Simulation summary

r2SCAN meta-GGA predicts that Ge$_5$Si$_3$C$_6$ in Cm, #8 has a frequency of the lowest Γ-point optical mode (negative values denote imaginary frequencies) of 95.52 cm-1.

SevenNet-0 (machine-learned potential) gives CuHg$_2$GaSe$_4$ in I-4, #82 (shear strain of +0.75% between the [110] and [001] directions) a strain energy E$_s$ of 0.088 meV atom⁻¹ and a τ of 0.143 GPa.

PET-OMat-S (machine-learned potential) gives purple plague (AuAl$_2$) a frequency of the lowest Γ-point optical mode (negative values denote imaginary frequencies) of 203.3 cm-1.

r2SCAN meta-GGA predicts that Si$_2$GeSn in Cm, #8 (-1% uniaxial deformation along [010]) has a longest center-to-vertex distance in the Si coordination polyhedron of 2.578 Å and an average Poisson strain of 0.194 %.

HSE06 hybrid DFT gives Mg$_4$SeTe$_3$ in Pmn2$_1$, #31 a theoretical E$_{gap}$ of 3.28 eV.

PET-OMat-S (machine-learned potential) predicts that MgGa$_2$Te$_4$ in P-42m, #111 has an E$_{form}$ of -0.48 eV/atom.

HSE06 hybrid DFT gives ZrGaCd$_2$ in I4/mmm, #139 an electronic DOS in a window of about ±0.2 eV centered on the Fermi energy of 0.647 states/eV per atom, a Fermi-surface average of v$_F$ of 5.359 10⁵ m/s, a stiffness matrix element C11 of 101.5 GPa, a stiffness matrix element C12 of 117.2 GPa, a stiffness matrix element C13 of 56.87 GPa and a stiffness matrix element C33 of 92.20 GPa.

rVV10 predicts that Sn2PtSe5S in Cm has an E$_{form}$ of -0.37 eV/atom.